crystal  space group  system  method  hydrolysis energy (forming HBr) [eV per H₂O]
BaZnBr4  Pnna  anion: Br  r²SCAN+rVV10  0.43